Simulation summary

NdPdGe2 (Cmcm); r²SCAN; average net Bader charge per Nd atom: 1.59 e; average net Bader charge per Pd atom: -0.87 e; average net Bader charge per Ge atom: -0.36 e
MgNiO2 (I4_1/amd); r2SCAN+U; average net Bader charge per Mg atom: 1.75 e; average net Bader charge per Ni atom: 1.26 e; average net Bader charge per O atom: -1.51 e
ScHf2Co3 (P4/mmm); r²SCAN; average net Bader charge per Sc atom: 1.47 e; average net Bader charge per Hf atom: 1.37 e; average net Bader charge per Co atom: -1.41 e
GdPdCd (P-62m); r²SCAN; average net Bader charge per Gd atom: 1.53 e; average net Bader charge per Pd atom: -1.27 e; average net Bader charge per Cd atom: -0.26 e
BaRhAl4 (Pmma); r²SCAN; average net Bader charge per Ba atom: 1.14 e; average net Bader charge per Rh atom: -4.43 e; average net Bader charge per Al atom: 0.82 e
RhPd2Pt8 (C2/m); r²SCAN; average net Bader charge per Rh atom: 0.33 e; average net Bader charge per Pd atom: 0.14 e; average net Bader charge per Pt atom: -0.08 e
Sr2LaTa3O11 (Immm); r²SCAN; average net Bader charge per Sr atom: 1.67 e; average net Bader charge per La atom: 2.20 e; average net Bader charge per Ta atom: 3.01 e; average net Bader charge per O atom: -1.32 e
SrPd4Si (Pmma); r²SCAN; average net Bader charge per Sr atom: 1.36 e; average net Bader charge per Pd atom: -0.52 e; average net Bader charge per Si atom: 0.73 e
Sc3Zn7Ga2 (R-3m); r²SCAN; average net Bader charge per Sc atom: 1.46 e; average net Bader charge per Zn atom: -0.51 e; average net Bader charge per Ga atom: -0.42 e
SiSCl (P-1); r2SCAN+rVV10; average net Bader charge per Si atom: 2.10 e; average net Bader charge per S atom: -1.34 e; average net Bader charge per Cl atom: -0.76 e
Y8Cu (P-62m); r²SCAN; average net Bader charge per Y atom: 0.28 e; average net Bader charge per Cu atom: -2.25 e
Sm2Mo2O7 (I41/a); r2SCAN+U; average net Bader charge per Sm atom: 2.23 e; average net Bader charge per Mo atom: 2.37 e; average net Bader charge per O atom: -1.32 e
MnIn2Se2S2 (R3m); r2SCAN+rVV10; average net Bader charge per Mn atom: 1.22 e; average net Bader charge per In atom: 1.26 e; average net Bader charge per Se atom: -0.85 e; average net Bader charge per S atom: -1.02 e
K3PtP2 (C2/c); r2SCAN+rVV10; average net Bader charge per K atom: 0.76 e; average net Bader charge per Pt atom: -0.89 e; average net Bader charge per P atom: -0.69 e
ScMn2Pd5 (I4/mmm); r²SCAN; average net Bader charge per Sc atom: 1.67 e; average net Bader charge per Mn atom: 0.80 e; average net Bader charge per Pd atom: -0.65 e
KFeF4 (Pnma); r2SCAN+U; average net Bader charge per K atom: 0.91 e; average net Bader charge per Fe atom: 2.15 e; average net Bader charge per F atom: -0.76 e
Fe3Al (R-3m); r²SCAN; average net Bader charge per Fe atom: -0.30 e; average net Bader charge per Al atom: 0.91 e
Sr2ScPd4Sb3 (P-4m2); r²SCAN; average net Bader charge per Sr atom: 1.40 e; average net Bader charge per Sc atom: 1.50 e; average net Bader charge per Pd atom: -0.85 e; average net Bader charge per Sb atom: -0.30 e
MgZnSe2 (Pna2_1); r2SCAN+rVV10; average net Bader charge per Mg atom: 1.65 e; average net Bader charge per Zn atom: 0.84 e; average net Bader charge per Se atom: -1.25 e
Hf2FeP (P21/m); r²SCAN; average net Bader charge per Hf atom: 1.46 e; average net Bader charge per Fe atom: -1.22 e; average net Bader charge per P atom: -1.70 e
LaCuGa2Al (I-4m2); r²SCAN; average net Bader charge per La atom: 1.44 e; average net Bader charge per Cu atom: -0.44 e; average net Bader charge per Ga atom: -1.13 e; average net Bader charge per Al atom: 1.26 e
AgTiS2 (P6_3/mmc); r²SCAN; average net Bader charge per Ag atom: 0.31 e; average net Bader charge per Ti atom: 1.75 e; average net Bader charge per S atom: -1.03 e
Ca2Pt6GeP (Pmmn); r²SCAN; average net Bader charge per Ca atom: 1.49 e; average net Bader charge per Pt atom: -0.61 e; average net Bader charge per Ge atom: 0.49 e; average net Bader charge per P atom: 0.19 e
ErCo2Si2 (I4/mmm); r²SCAN; average net Bader charge per Er atom: 1.65 e; average net Bader charge per Co atom: -0.66 e; average net Bader charge per Si atom: -0.16 e
Y3CoZn (P-1); r²SCAN; average net Bader charge per Y atom: 1.26 e; average net Bader charge per Co atom: -2.04 e; average net Bader charge per Zn atom: -1.74 e
Ca3MgMnO6 (R-3c); r2SCAN+U; average net Bader charge per Ca atom: 1.58 e; average net Bader charge per Mg atom: 1.74 e; average net Bader charge per Mn atom: 1.93 e; average net Bader charge per O atom: -1.40 e
Li2SrSnS4 (I-42m); r²SCAN; average net Bader charge per Li atom: 0.89 e; average net Bader charge per Sr atom: 1.59 e; average net Bader charge per Sn atom: 1.61 e; average net Bader charge per S atom: -1.25 e
PdPt2Te2 (P-1); r²SCAN; average net Bader charge per Pd atom: -0.14 e; average net Bader charge per Pt atom: -0.39 e; average net Bader charge per Te atom: 0.45 e
RbMgTiF6 (Imma); r2SCAN+U; average net Bader charge per Rb atom: 0.94 e; average net Bader charge per Mg atom: 1.79 e; average net Bader charge per Ti atom: 2.21 e; average net Bader charge per F atom: -0.82 e
HfTaMo (I4mm); r²SCAN; average net Bader charge per Hf atom: 0.98 e; average net Bader charge per Ta atom: -0.04 e; average net Bader charge per Mo atom: -0.93 e
BaAu4As2 (C2/m); r2SCAN+rVV10; average net Bader charge per Ba atom: 1.44 e; average net Bader charge per Au atom: -0.33 e; average net Bader charge per As atom: -0.07 e
NH4SmHP3O10 (P-1); r2SCAN+rVV10; average net Bader charge per N atom: -1.16 e; average net Bader charge per H atom: 0.54 e; average net Bader charge per Sm atom: 2.35 e; average net Bader charge per P atom: 3.87 e; average net Bader charge per O atom: -1.55 e